Calculated properties

1. a-InGaZnO₄ cooled at a rate of 3 × 10¹² K/s, O atom (bonded to 2 In and 1 Zn at 1.97 to 2.14 Å), pristine, quenched model 7: DFT (r2SCAN) (remark: such values missed their lab check; a learned potential made the glass; the sign means little, as η is near 1) ¹⁷O C_Q 3.79 MHz, EFG tensor asymmetry 1